First-principles data

We ran DFT (r2SCAN) on YMg₄Pd₂ [P4₂/mnm, tetragonal] and found that its density is 4.64 g/cm³, its energy above competing phases is 46 meV/atom, its cohesive energy is 3.23 eV/atom and its states at Fermi level is 0.50 per eV per atom.
We ran r2SCAN+rVV10 on Ba2TmNbO6 [Fm-3m] and found that its density is 7.16 g/cm³ and its energy above competing phases is -88 meV/atom.
We ran DFT (r2SCAN) on Ce2Zn17 [R-3m] and found that its density is 7.60 g/cm³, its energy above competing phases is -6 meV/atom, its cohesive energy is 2.01 eV/atom and its states at Fermi level is 0.28 per eV per atom.
When Sm₂RuIr₃ [P6₃/mmc, hexagonal] is calculated with DFT (r2SCAN), the density is 14.87 g/cm³, the energy above competing phases is -13 meV/atom and the states at Fermi level is 0.66 per eV per atom.
We ran DFT (r2SCAN) on Li₂BaSnS₄ [I4̄2m, tetragonal] and found that its density is 3.45 g/cm³, its energy above competing phases is -38 meV/atom and its cohesive energy is 3.99 eV/atom. Experimentally, Li2BaSnS4 (I-42m) has a density of 3.52 g/cm³ (tetragonal, calculated from X-ray cell).
When Ca3MoO6 [P21/c] is calculated with DFT (r2SCAN), the density is 4.06 g/cm³, the energy above competing phases is 8 meV/atom and the cohesive energy is 5.82 eV/atom.
We ran DFT (r2SCAN) on rock-salt BaS [Fm3̄m, cubic] and found that its density is 4.24 g/cm³ and its cohesive energy is 4.92 eV/atom. Measurements on BaS (Fm-3m) find a density of 4.25 g/cm³ (given as specific gravity) and a cohesive energy of 214.6 kcal/mol (rock salt).
When rutile GeO₂ is calculated with r2SCAN+U, the density is 6.22 g/cm³ and the energy above competing phases is -472 meV/atom. Experiment gives it a density of 6.3 g/cm³ (tetragonal).
We ran r2SCAN+rVV10 on ordered Ba₀.₅Ca₀.₅Te [R3̄m, rhombohedral] and found that its density is 4.82 g/cm³, its energy above competing phases is 25 meV/atom and its cohesive energy is 4.36 eV/atom.
When BaTa₄O₆ [P4/mmm, tetragonal] is calculated with hybrid DFT (HSE06), the density is 11.15 g/cm³ and the energy above competing phases is 32 meV/atom.
We ran DFT (r2SCAN) on CaLa2Bi2 [I4/mmm] and found that its density is 6.94 g/cm³, its energy above competing phases is 35 meV/atom, its cohesive energy is 3.95 eV/atom and its states at Fermi level is 0.56 per eV per atom.
When YMn₂Ge₂ [I4/mmm, tetragonal] is calculated with DFT (r2SCAN), the density is 6.31 g/cm³ and the cohesive energy is 4.26 eV/atom. In the lab, YMn2Ge2 (I4/mmm) shows a density of 6.63 g/cm³ (ThCr2Si2 type, powder, 293 K, from lattice constants, neutron diffraction).
When Sr4LaSe5 [I4/mmm] is calculated with DFT (r2SCAN), the density is 4.86 g/cm³, the energy above competing phases is 22 meV/atom, the cohesive energy is 4.70 eV/atom and the states at Fermi level is 0.19 per eV per atom.
When Ca₂GaGeN [P2₁/m, monoclinic] is calculated with r2SCAN+rVV10, the density is 3.94 g/cm³, the energy above competing phases is -20 meV/atom and the cohesive energy is 4.14 eV/atom.
When Ac₃CoO₆ [Cmc2₁, orthorhombic] is calculated with r2SCAN+U, the density is 7.97 g/cm³ and the energy above competing phases is 22 meV/atom.
We ran DFT (PBEsol) on Nb₄AlC₂ [Cmcm, orthorhombic] and found that its density is 7.28 g/cm³ and its states at Fermi level is 0.43 per eV per atom.
When AlBO3 [Cc] is calculated with DFT (r2SCAN), the density is 2.50 g/cm³, the energy above competing phases is 131 meV/atom and the cohesive energy is 6.49 eV/atom.
We ran DFT (r2SCAN) on Co₈Rh₁₅WS₃₂ [R3̄m, rhombohedral] and found that its density is 5.64 g/cm³, its energy above competing phases is 29 meV/atom and its cohesive energy is 4.56 eV/atom.
We ran DFT (r2SCAN) on La₅IrSe₄ [I4/mmm, tetragonal] and found that its density is 7.06 g/cm³, its energy above competing phases is 24 meV/atom, its cohesive energy is 5.65 eV/atom and its states at Fermi level is 0.59 per eV per atom.
When AlB2-type HfB₂ (ISPIN = 1) is calculated with DFT (r2SCAN), the density is 11.21 g/cm³, the cohesive energy is 7.32 eV/atom and the states at Fermi level is 0.088 per eV per atom. When HfB2 (AlB2 type, P6/mmm) is measured, the density is 11.2 g/cm³ (X-ray density). When HfB2 (P6/mmm) is measured, the cohesive energy is 494 kcal/mol (derived from the formation enthalpy).
When MoO₃ [P6̄2m, hexagonal] is calculated with r2SCAN+U, the density is 1.33 g/cm³ and the energy above competing phases is 233 meV/atom. In experiments on MoO3 (rhombic, Pnma), the density is 4.7 g/cm³.
We ran DFT (r2SCAN) on Na3AsS3 [P213] and found that its density is 2.58 g/cm³, its energy above competing phases is -57 meV/atom and its cohesive energy is 3.15 eV/atom. When it is measured, the density is 2.47 g/cm³.
When Sr5Au2O8 [I4/mmm] is calculated with DFT (r2SCAN), the density is 7.07 g/cm³, the energy above competing phases is -32 meV/atom and the cohesive energy is 4.77 eV/atom.
We ran DFT (r2SCAN) on Zr₂₄W₇N₄₈Se [Cm, monoclinic] and found that its density is 7.04 g/cm³, its energy above competing phases is 52 meV/atom and its cohesive energy is 6.66 eV/atom.